First-principles data

compound; space group; case; theory; remark; lattice thermal conductivity κL at 200 K [W/m-K]; lattice thermal conductivity κL at 400 K [W/m-K]; lattice thermal conductivity κL at 600 K [W/m-K]
3C-carborundum; -; Fᵢ center, charge -1, no free-carrier scattering, 1e20 defects/cm³; HSE06 (partly with r2SCAN force constants) + T-matrix and Boltzmann transport; "the same calculation in r2SCAN missed its lab check on dopants that give free carriers; the defect's scattering is probably a little low; may not be converged in the phonon mesh"; 512; 244; 165
alpha-gallia; R3̄c; Y_Ga center, neutral, 1e20 defects/cm³, averaged over directions; PBEsol (partly with r2SCAN force constants) + T-matrix and Boltzmann transport; the same calculation in r2SCAN missed its lab check; 21.5; 9.93; 6.66
zinc-blende gallium(III) arsenide; -; H_As center, neutral, H relaxed off the site, like an interstitial beside a vacancy, 1e20 defects/cm³; r2SCAN + T-matrix and Boltzmann transport; "this method missed its lab check; rough, as an atom is too loosely held to be harmonic"; 15.6; 10.6; 8.16
wurtzite aluminium nitride; -; Sr_Al center, charge -1, no free-carrier scattering, 1e20 defects/cm³, averaged over directions; HSE06 (partly with r2SCAN force constants) + T-matrix and Boltzmann transport; "the same calculation in r2SCAN missed its lab check on dopants that give free carriers; the defect's scattering is probably a little low"; 152; 94.0; 69.6
C; Fd-3m; interstitial As, charge +1, 2 unpaired electrons, no free-carrier scattering, 1e20 defects/cm³; r2SCAN + T-matrix and Boltzmann transport; "this method missed its lab check on dopants that give free carriers; leaves out scattering by the defect's spin or reorientation"; 592; 348; 324
BN; F-43m; interstitial Zn, charge +2, no free-carrier scattering, 1e20 defects/cm³; PBEsol (partly with r2SCAN force constants) + T-matrix and Boltzmann transport; "the same calculation in r2SCAN missed its lab check on dopants that give free carriers; the defect's scattering is probably a little low; from a small supercell, whose images affect the defect strongly"; 405; 233; 202
ZnInGaO4; R3m; Ge on Zn's site, ordered model, charge +2, no free-carrier scattering, 1e20 defects/cm³, averaged over directions; HSE06 (partly with r2SCAN force constants) + T-matrix and Boltzmann transport; "the same calculation in r2SCAN missed its lab check on dopants that give free carriers; the defect's scattering is probably a little low; the real, disordered material conducts heat much less well"; 33.7; 15.4; 10.0